Simulation summary

Compound, Symmetry, Case, Theory, Remark, Formation energy [eV]
ScHfPt6, P4/mmm, "neutral Sc vacancy, 32-atom cell, from the pure elements", PBEsol, -, 5.30
tetragonal RuAl5, I4/mcm, "neutral interstitial Al, 24-atom simulation cell, Ru-rich chemical potentials", MS-B86bl, -, 1.36
WMo3Se7Te, Pm, "neutral Mo vacancy (next to 4 Se and 2 Te), 24-atom cell, from the pure elements", r2SCAN, doubtful: it includes the strain energy of another functional's geometry, 4.40
trigonal ordered ZnSe0.25Te0.75, P3m1, "neutral Te-on-Se antisite, 32-atom cell, μi = μi(pure element)", r2SCAN, -, 0.42
hexagonal RaPdO3, P63mc, "neutral O vacancy, 30-atom cell, μi = μi(pure element)", LDA, doubtful: it includes the strain energy of another functional's geometry, 2.66
trigonal WMoS2SeTe, P3m1, "neutral Te vacancy (site 2 of 2), 36-atom cell, μi = μi(pure element)", r2SCAN, doubtful: it includes the strain energy of another functional's geometry, 1.24
orthorhombic NbWRuCo5, Pmm2, "neutral Co vacancy (site 2 of 5), 32-atom cell, μi = μi(pure element)", PBEsol, -, 2.32
hexagonal BaMg6Ga4, P-6m2, "neutral Mg vacancy (12-fold site), 33-atom cell, μi = μi(pure element)", r2SCAN, -, 0.64
Co6ZrSi4, P-6m2, "neutral Co vacancy (12-fold site), 33-atom cell, from the pure elements", r2SCAN+rVV10, -, 1.42
orthorhombic Ga4N2PSb, Pmm2, "neutral Ga-on-P antisite, 32-atom cell, μi = μi(pure element)", HSE06, doubtful: it includes the strain energy of another functional's geometry, 1.72
triclinic Sn8Ge2S9Se, P1, "neutral Sn vacancy (site 3 of 8), 40-atom cell, μi = μi(pure element)", r2SCAN, doubtful: it includes the strain energy of another functional's geometry, -0.04
tetragonal CaPt2O4, P42/mmc, "neutral Pt-on-Ca antisite, 28-atom cell, μi = μi(pure element)", r2SCAN, -, 7.56
Ga4PAs2Sb, Pm, "neutral Sb vacancy, 32-atom cell, from the pure elements", PBEsol, doubtful, 1.99
MgY2Cu2, P4/mbm, "neutral Y interstitial, 30-atom cell, from the pure elements", HSE06, doubtful: it includes the strain energy of another functional's geometry, 1.66
monoclinic Zr2Cu2Ga3, P21/m, "neutral interstitial Ga, 28-atom cell, μi = μi(pure element)", PET-MAD-S 1.6 (machine-learned potential), -, 1.44
tetragonal Ru4IrNiAl6, P4mm, "neutral Ru vacancy (site 3 of 4), 48-atom cell, μi = μi(pure element)", vdW-DF-cx, doubtful: it includes the strain energy of another functional's geometry, 1.47